RPBE ΔSCF on r²SCAN+rVV10 geometries predicts that a W atom (in C4O4W; bonded to 4 C, and to 2 W of the surface) of the adsorbed product of the step W(CO)5* → W(CO)4* + CO* (earlier: W(CO)6 dissociates at its bond to CO) on adsorbate-free W (110) facet (coverage 0.88 × 10¹⁴ cm⁻²) (remark: its lab check passed, but had no case like this; the product may have lower forms; less sure for a transition metal in a compound) has a BE(W 4f7/2) relative to the Fermi edge with single-line experimental calibration of 31.17 eV and a W 4f7/2 binding energy shift relative to the substrate peak of -0.22 eV. r²SCAN ΔSCF on r²SCAN+rVV10 geometries gives a W atom (in F5W; bonded to 5 F, and to 2 N of the surface) of reacted WF6 (split into F5H2NW (with NH2 from the slab, on N) and F (on Al)) on AlN(10-10) slab with each top Al terminated by a single NH2 and each top N by a single H (coverage 1.08 × 10¹⁴ cm⁻²) (remark: its lab check passed, but had no case like this; its calibration, in a metal, may not carry over; other products may be lower; less sure, as electrons probably drifted into a level that the hole pulls down; functionals disagree widely; less sure for a transition metal in a compound) a W 4f7/2 BE (vs. E_vac of the adsorbate-free surface, one-point calibration to experiment) of 41.02 eV. RPBE ΔSCF on r²SCAN+rVV10 geometries predicts that a W atom (bonded to 6 Cl, and to Rh of the surface) of intact adsorbed WCl6 on adsorbate-free Rh (111) facet (coverage 1.01 × 10¹⁴ cm⁻²) (remark: its lab check passed, but had no case like this; its calibration, in a metal, may not carry over; at best metastable, as a reacted form is lower; less sure for a transition metal in a compound) has a BE(W 4f7/2) relative to the Fermi edge with single-line experimental calibration of 32.44 eV. r²SCAN ΔSCF on r²SCAN+rVV10 geometries predicts that a W atom (bonded to 6 F, and to Al of the surface) of intact adsorbed WF6 on adsorbate-free Al (111) facet (coverage 0.91 × 10¹⁴ cm⁻²) (remark: its lab check passed, but had no case like this; partly dissociated, with a bond stretched by over 18%; its calibration, in a metal, may not carry over; at best metastable, as a reacted form is lower; about the mean of a spin-split line; less sure for a transition metal in a compound) has a BE(W 4f7/2) relative to the Fermi edge with single-line experimental calibration of 33.11 eV. PBEsol ΔSCF on r²SCAN geometries gives a W atom (bonded to 2 O at 2.08 to 2.09 Å and 7 W at 2.66 to 3.47 Å; 2.8 Å from the defect's centre; in the electrode's outer plane that the polarization points towards) at F on O's site (2.4 Å into the orthorhombic Hf0.5Zr0.5O2 from the electrode's outer plane that the polarization points towards) in a stack of W(001)/o-Hf0.5Zr0.5O2/W(001) heterostructure with excess O at an areal density of 6.0 nm⁻² (remark: atoms' shifts narrowly missed their lab check; one small model of the interface; the stack has a lower, rebuilt form) a W 4f7/2 CEBE (zero at E_F, scale calibrated to one measured line) of 31.49 eV, a W 4f binding energy shift with respect to the average peak position within the electrode without the defect of 0.44 eV, an initial-state part of ΔE_B(W 4f) w.r.t. the mean E_B of interior electrode sites with the defect absent of 0.70 eV and a ΔE_B(W 4f), final-state component, with zero at the mean line inside the electrode of the defect-free stack of -0.26 eV. r²SCAN ΔSCF on r²SCAN+rVV10 geometries gives a W atom (in C2H5Cl3W; bonded to C and 3 Cl, and to O of the surface) of the adsorbed product of the step O-WCl4* + BEt3 → O-WEtCl3* + BEt2Cl (earlier: WCl5 binds at O-H and loses Cl as HCl) on α-cristobalite SiO2 (101) with silanol number α_OH = 4.9 nm⁻² (single silanols) (coverage 0.61 × 10¹⁴ cm⁻²) (remark: its lab check passed, but had no case like this; its calibration, in a metal, may not carry over; the product may have lower forms; about the mean of a spin-split line; less sure for a transition metal in a compound) a W 4f7/2 BE (vs. E_vac of the adsorbate-free surface, one-point calibration to experiment) of 40.74 eV. PBEsol ΔSCF on r²SCAN+rVV10 geometries predicts that a W atom (in Cl4W; bonded to 4 Cl, and to 2 Ir of the surface) of the adsorbed product of the step WCl5 → WCl4* + Cl* on adsorbate-free Ir (111) facet (coverage 0.98 × 10¹⁴ cm⁻²) (remark: its lab check passed, but had no case like this; its calibration, in a metal, may not carry over; the product may have lower forms; about the mean of a spin-split line; less sure for a transition metal in a compound) has a BE(W 4f7/2) relative to the Fermi edge with single-line experimental calibration of 32.39 eV.